DFT results

Compound; Space group; Theory; Result
RhCo6; Cmcm; vdW-DF-cx; "density of electronic states g(E) within roughly 0.4 eV on either side of the Fermi level 1.251 states/eV per atom; spin polarisation of the electronic states near the Fermi level -47.60 %; maximum local spin moment 1.712 Bohr magnetons"
orthorhombic CsNa4; #71; LDA; minimum optical phonon frequency ω_min at the Γ point (imaginary modes negative) 49.26 cm^-1